Computed values

crystal; space group; system; functional; remark; result
wurtzite Al₀.₇₅Sc₀.₂₅N doped with 16.7% La on the cation sites; -; (0001) film at +1% biaxial strain, one quasi-random Al28Sc12La8N48 cell, single domain; r²SCAN; the same calculation in r2SCAN+rVV10 missed its lab check; piezoelectric charge constant d33,f of a clamped film, perpendicular to the film plane 10.92 pm/V
polar orthorhombic (Pca21) ZrO₂; -; (001) film at +1% biaxial strain; HSE06 on r2SCAN+rVV10 geometries; not checked against measurements; calculated band gap 5.52 eV
gas-phase reaction BiMe2 → BiMe + Me; -; -; a collision-limit estimate on PBE0-D3(BJ); not checked against measurements; "common logarithm of an upper bound on the high-pressure-limit rate constant in s⁻¹ at 200 °C -1.2; common logarithm of an upper bound on the high-pressure-limit rate constant in s⁻¹ at 300 °C 2.0; common logarithm of an upper bound on the high-pressure-limit rate constant in s⁻¹ at 400 °C 4.2"
bromine–rubidium neutral-atom pair in isolation; -; lowest electronic state found, relative to the separate atoms; scalar-relativistic ωB97M-V; not checked against measurements; "interaction energy ΔE_int at 0.3 Å 8285.9 eV; interaction energy ΔE_int at 0.35 Å 5609.3 eV; interaction energy ΔE_int at 0.4 Å 3889.2 eV; interaction energy ΔE_int at 0.45 Å 2787.2 eV; interaction energy ΔE_int at 0.5 Å 2072.4 eV; interaction energy ΔE_int at 0.6 Å 1139.5 eV"
zinc-blende ZnSe; F4̄3m; point defect Na(Zn); HSE; not checked against measurements; "maximum stable charge state, q_max 0.00 e; lowest stable charge state q -1 e"
substitutional S atom in the top layer of Al(111); -; S relaxes off the site; rev-vdW-DF2; "this method missed its lab check on pure metals; metastable, as the impurity lies lower away from the site"; "E_sub (S from H₂S(g) − H₂(g), Al to Al(s)) -1.15 eV; ΔE_seg (this site minus the equivalent site at 4.7 Å depth) -1.29 eV"
AlN(10-10), with one NH2 on each top Al and one H on each top N; -; band of the N-H stretch of hydrogen-bonded NH bonded to three Al (one mode per cell) at the reacting site after the step N-H* + Hf(NEtMe)4 → N-Hf(NEtMe)3* + HNEtMe, 0.9 nm² cell; GGA-PBEsol; the product may have lower forms; ⟨d⟩ of the stretching bonds 1.050 angstrom
CH(CH₂CH₃)CH₂CH₂CH₂CH₂CH₂ ring adsorbed on Ru(101̄5); -; -; RPBE//rev-vdW-DF2; the same calculation in rev-vdW-DF2 missed its lab check; "adsorption energy, with more negative values meaning stronger binding 0.34 eV; ΔE_f [CH₄(g)/H₂(g) reference] 6.65 eV"
Hf₀.₅Zr₀.₅O₂ in the polar orthorhombic Pca2_1 structure with Y replacing 6.25% and Ti replacing 3.12% of the cations, charge-balanced by vacancies on 1.56% of the O sites; -; stress-free, one quasi-random Zr15Hf14Y2TiO63 cell, single domain, axis 1 the long one and 3 along the polarization as counted from fluorite; HSE; not checked against measurements; "C44 83 GPa; C55 65 GPa; C66 113 GPa"
zinc and hafnium co-doped zinc blende GaN, 4.17 at.% Zn and 4.17 at.% Hf on the cation sublattice; -; stress-free, one quasi-random Ga44Zn2Hf2N48 cell; r2SCAN+rVV10; not checked against measurements; unit-cell parameter a 4.512 angstrom
SnF₄(001) slab; -; reaction Sn(PMe3)* + PMe3(g) → Sn(PMe3)2* at a top Sn atom (originally bonded to 6 F), 1.65 nm² cell; r2SCAN+rVV10; "not checked against measurements; a state may be metastable"; ΔE_uptake of the ligand 0.24 eV
the reaction AlF* → Al* + F* on Al-terminated Al3Ti(110); -; -; rev-vdW-DF2; this method puts whole depositions too far uphill; ΔE_rxn (species adsorbed separately) 0.33 eV